DFT results

| compound | space group | method | result | expt. |
|---|---|---|---|---|
| C26H18Br2N2Ni | P-1 | r2SCAN+rVV10 | DOS effective mass m_d* of the conduction band 10 m₀; N_C (300 K) 8.4e+20 cm⁻³; energy separation between the two lowest conduction bands 0.71 eV; hole DOS effective mass 23 m₀; effective density of states for holes at room temperature 2.8e+21 cm⁻³; valence-band separation E_v1 − E_v2 0.20 eV | - |
| radium strontium chloride (RaSr₃Cl₈) | I4/mmm, No. 139 | r2SCAN+rVV10 | DOS effective mass m_d* of the conduction band 0.48 m₀; N_C (300 K) 8.3e+18 cm⁻³; energy separation between the two lowest conduction bands 0.25 eV; hole eff. mass 1.3 m₀; hole DOS effective mass 3.9 m₀; effective density of states for holes at room temperature 1.9e+20 cm⁻³ | - |
| bismuth nickel manganese oxide | R3, No. 146 | r2SCAN+U | DOS effective mass m_d* of the conduction band 0.88 m₀; N_C (300 K) 2.1e+19 cm⁻³; gap to the next-higher conduction band in the same spin channel 1.32 eV; spin splitting between the conduction band edges 1.41 eV; hole eff. mass 2.9 m₀; hole DOS effective mass 4.9 m₀ | - |
| AgCu₂PS₄ | I4̄2m, No. 121 | r²SCAN | DOS effective mass m_d* of the conduction band 0.26 m₀; N_C (300 K) 3.2e+18 cm⁻³; energy separation between the two lowest conduction bands 0.34 eV; hole eff. mass 1.0 m₀; hole DOS effective mass 2.2 m₀; effective density of states for holes at room temperature 8.2e+19 cm⁻³ | - |
| Rb3ICl2 | P-3m1 | r2SCAN+rVV10 | DOS effective mass m_d* of the conduction band 0.41 m₀; N_C (300 K) 6.5e+18 cm⁻³; energy separation between the two lowest conduction bands 1.40 eV; hole eff. mass 3.3 m₀; hole DOS effective mass 6.1 m₀; effective density of states for holes at room temperature 3.8e+20 cm⁻³ | - |
| chromium zirconium iodide (CrZr₆I₁₂) | R3̄, No. 148 | r2SCAN+rVV10 | DOS effective mass m_d* of the conduction band 5.0 m₀; N_C (300 K) 2.8e+20 cm⁻³; energy separation between the two lowest conduction bands 0.52 eV; hole eff. mass 6.7 m₀; hole DOS effective mass 10 m₀; effective density of states for holes at room temperature 8.4e+20 cm⁻³ | - |
| NaBeBO₃ | P1̄, No. 2 | r²SCAN | DOS effective mass m_d* of the conduction band 0.54 m₀; N_C (300 K) 1e+19 cm⁻³; energy separation between the two lowest conduction bands 2.21 eV; hole eff. mass 3.0 m₀; hole DOS effective mass 3.7 m₀; effective density of states for holes at room temperature 1.8e+20 cm⁻³ | - |
| europium(III) borate | P1̄, No. 2 | r²SCAN | DOS effective mass m_d* of the conduction band 9.7 m₀; N_C (300 K) 7.6e+20 cm⁻³; gap to the next-higher conduction band in the same spin channel 0.01 eV; spin splitting between the conduction band edges 4.00 eV; hole eff. mass 3.4 m₀; hole DOS effective mass 3.1 m₀ | - |
| C₁₁H₁₁N₃O₂ | Cc, No. 9 | r2SCAN+rVV10 | DOS effective mass m_d* of the conduction band 6.6 m₀; N_C (300 K) 4.2e+20 cm⁻³; energy separation between the two lowest conduction bands 0.03 eV; hole eff. mass 19 m₀; hole DOS effective mass 9.8 m₀; effective density of states for holes at room temperature 7.7e+20 cm⁻³ | - |
| LiCaBi intermetallic | P6̄2m, No. 189 | r2SCAN+rVV10 | DOS effective mass m_d* of the conduction band 0.32 m₀; N_C (300 K) 4.6e+18 cm⁻³; energy separation between the two lowest conduction bands 0.54 eV; hole eff. mass 0.36 m₀; hole DOS effective mass 0.45 m₀; effective density of states for holes at room temperature 7.5e+18 cm⁻³ | - |
| diantimony tritelluride | C2/m, No. 12 | r2SCAN+rVV10 | DOS effective mass m_d* of the conduction band 0.36 m₀; N_C (300 K) 5.5e+18 cm⁻³; energy separation between the two lowest conduction bands 0.40 eV; hole eff. mass 0.18 m₀; hole DOS effective mass 0.40 m₀; effective density of states for holes at room temperature 6.3e+18 cm⁻³ | Sb2Te3 (trigonal, R-3m): hole mass = 0.34 m_e (density-of-states) |
| Cs8Ga11Cl | R-3c | r²SCAN | DOS effective mass m_d* of the conduction band 2.9 m₀; N_C (300 K) 1.2e+20 cm⁻³; energy separation between the two lowest conduction bands 0.12 eV; hole eff. mass 3.3 m₀; hole DOS effective mass 4.4 m₀; effective density of states for holes at room temperature 2.3e+20 cm⁻³ | - |
| strontium bismuth oxide (Sr₂Bi₂O₅) | P2₁/c, No. 14 | r²SCAN | DOS effective mass m_d* of the conduction band 1.1 m₀; N_C (300 K) 2.9e+19 cm⁻³; energy separation between the two lowest conduction bands 0.81 eV; hole eff. mass 1.3 m₀; hole DOS effective mass 1.3 m₀; effective density of states for holes at room temperature 3.6e+19 cm⁻³ | - |
| cesium rubidium ruthenium sulfide (CsRbRu₂S₄) | Cm, No. 8 | r2SCAN+rVV10 | DOS effective mass m_d* of the conduction band 7.2 m₀; N_C (300 K) 4.8e+20 cm⁻³; gap to the next-higher conduction band in the same spin channel 0.00 eV; hole eff. mass 4.1 m₀; hole DOS effective mass 5.9 m₀; effective density of states for holes at room temperature 3.6e+20 cm⁻³ | - |
| KTiI3 | P1 | r2SCAN+U+rVV10 | DOS effective mass m_d* of the conduction band 11 m₀; N_C (300 K) 8.6e+20 cm⁻³; gap to the next-higher conduction band in the same spin channel 0.38 eV; spin splitting between the conduction band edges 0.00 eV; hole eff. mass 5.5 m₀; hole DOS effective mass 5.8 m₀ | - |
| cerium aluminum sulfide (Ce₃AlS₆) | Cmc2₁, No. 36 | r²SCAN | DOS effective mass m_d* of the conduction band 6.7 m₀; N_C (300 K) 4.3e+20 cm⁻³; gap to the next-higher conduction band in the same spin channel 0.00 eV; spin splitting between the conduction band edges 0.40 eV; hole DOS effective mass 17 m₀; effective density of states for holes at room temperature 1.8e+21 cm⁻³ | - |
| lithium barium plutonium oxide (LiBaPuO₅) | C2/c, No. 15 | r²SCAN | DOS effective mass m_d* of the conduction band 7.9 m₀; N_C (300 K) 5.5e+20 cm⁻³; gap to the next-higher conduction band in the same spin channel 0.02 eV; hole eff. mass 2.4 m₀; hole DOS effective mass 2.9 m₀; effective density of states for holes at room temperature 1.3e+20 cm⁻³ | - |
| lead rhenium oxide (Pb₂ReO₅) | P2/c, No. 13 | r²SCAN | DOS effective mass m_d* of the conduction band 5.2 m₀; N_C (300 K) 3e+20 cm⁻³; gap to the next-higher conduction band in the same spin channel 0.00 eV; hole eff. mass 1.9 m₀; hole DOS effective mass 3.1 m₀; effective density of states for holes at room temperature 1.3e+20 cm⁻³ | - |
| Tl3Mn2PaTe6 | C2/m | r2SCAN+rVV10 | DOS effective mass m_d* of the conduction band 21 m₀; N_C (300 K) 2.4e+21 cm⁻³; gap to the next-higher conduction band in the same spin channel 0.02 eV; hole eff. mass 0.59 m₀; hole DOS effective mass 0.72 m₀; effective density of states for holes at room temperature 1.5e+19 cm⁻³ | - |
| rubidium yttrium uranium telluride (Rb₂Y₂UTe₆) | C2/m, No. 12 | r2SCAN+rVV10 | DOS effective mass m_d* of the conduction band 6.1 m₀; N_C (300 K) 3.8e+20 cm⁻³; gap to the next-higher conduction band in the same spin channel 0.02 eV; hole eff. mass 8.9 m₀; hole DOS effective mass 9.9 m₀; effective density of states for holes at room temperature 7.8e+20 cm⁻³ | - |
| spinel Y₂ZnS₄ | - | r²SCAN | DOS effective mass m_d* of the conduction band 0.27 m₀; N_C (300 K) 3.5e+18 cm⁻³; energy separation between the two lowest conduction bands 1.35 eV; hole eff. mass 1.0 m₀; hole DOS effective mass 2.3 m₀; effective density of states for holes at room temperature 8.9e+19 cm⁻³ | - |
| SrAl₃CmO₇ | Cmm2, No. 35 | r²SCAN | DOS effective mass m_d* of the conduction band 0.46 m₀; N_C (300 K) 7.8e+18 cm⁻³; gap to the next-higher conduction band in the same spin channel 0.30 eV; hole eff. mass 33 m₀; hole DOS effective mass 22 m₀; effective density of states for holes at room temperature 2.5e+21 cm⁻³ | - |
| quadruple perovskite BiCu₃Cr₄O₁₂ | Im3̄, No. 204 | r2SCAN+U | DOS effective mass m_d* of the conduction band 8.0 m₀; N_C (300 K) 5.7e+20 cm⁻³; gap to the next-higher conduction band in the same spin channel 0.00 eV; hole eff. mass 3.7 m₀; hole DOS effective mass 3.9 m₀; effective density of states for holes at room temperature 1.9e+20 cm⁻³ | - |
| nickel gold aluminum oxide (NiAu₂AlO₆) | C2/c, No. 15 | r2SCAN+U | DOS effective mass m_d* of the conduction band 4.2 m₀; N_C (300 K) 2.2e+20 cm⁻³; gap to the next-higher conduction band in the same spin channel 0.00 eV; hole eff. mass 2.6 m₀; hole DOS effective mass 4.8 m₀; effective density of states for holes at room temperature 2.6e+20 cm⁻³ | - |
| La2ScCrS6 | P21/c | r²SCAN | DOS effective mass m_d* of the conduction band 1.4 m₀; N_C (300 K) 4.4e+19 cm⁻³; gap to the next-higher conduction band in the same spin channel 0.12 eV; hole eff. mass 0.77 m₀; hole DOS effective mass 0.94 m₀; effective density of states for holes at room temperature 2.3e+19 cm⁻³ | - |
| C₁₂H₂₃Al₂NO | P1̄, No. 2 | r2SCAN+rVV10 | DOS effective mass m_d* of the conduction band 14 m₀; N_C (300 K) 1.4e+21 cm⁻³; energy separation between the two lowest conduction bands 0.00 eV; hole eff. mass 9.4 m₀; hole DOS effective mass 8.7 m₀; effective density of states for holes at room temperature 6.4e+20 cm⁻³ | - |
| disodium trithiocarbonate | C2/c, No. 15 | r²SCAN | DOS effective mass m_d* of the conduction band 1.7 m₀; N_C (300 K) 5.5e+19 cm⁻³; energy separation between the two lowest conduction bands 0.11 eV; hole eff. mass 1.6 m₀; hole DOS effective mass 5.1 m₀; effective density of states for holes at room temperature 2.9e+20 cm⁻³ | - |
| C₁₁H₁₃NO₂ | C2, No. 5 | r2SCAN+rVV10 | DOS effective mass m_d* of the conduction band 5.0 m₀; N_C (300 K) 2.8e+20 cm⁻³; energy separation between the two lowest conduction bands 0.28 eV; hole eff. mass 3.7 m₀; hole DOS effective mass 4.7 m₀; effective density of states for holes at room temperature 2.6e+20 cm⁻³ | - |
| barium strontium molybdenum nitride (Ba₇Sr₅Mo₄N₁₆) | P2₁, No. 4 | r²SCAN | DOS effective mass m_d* of the conduction band 1.8 m₀; N_C (300 K) 6.1e+19 cm⁻³; energy separation between the two lowest conduction bands 0.05 eV; hole eff. mass 7.4 m₀; hole DOS effective mass 6.2 m₀; effective density of states for holes at room temperature 3.9e+20 cm⁻³ | - |
| C₅H₆N₂ | P2₁2₁2₁, No. 19 | r2SCAN+rVV10 | DOS effective mass m_d* of the conduction band 6.9 m₀; N_C (300 K) 4.6e+20 cm⁻³; energy separation between the two lowest conduction bands 0.00 eV; hole eff. mass 7.7 m₀; hole DOS effective mass 13 m₀; effective density of states for holes at room temperature 1.1e+21 cm⁻³ | - |
| francium gadolinium molybdenum oxide (FrGdMo₂O₈) | P2/c, No. 13 | r2SCAN+U | DOS effective mass m_d* of the conduction band 3.8 m₀; N_C (300 K) 1.9e+20 cm⁻³; gap to the next-higher conduction band in the same spin channel 0.09 eV; hole eff. mass 4.0 m₀; hole DOS effective mass 5.1 m₀; effective density of states for holes at room temperature 2.9e+20 cm⁻³ | - |
| HgMnTc2O8 | P-3m1 | r2SCAN+U+rVV10 | DOS effective mass m_d* of the conduction band 5.6 m₀; N_C (300 K) 3.3e+20 cm⁻³; gap to the next-higher conduction band in the same spin channel 0.01 eV; hole eff. mass 7.2 m₀; hole DOS effective mass 4.8 m₀; effective density of states for holes at room temperature 2.6e+20 cm⁻³ | - |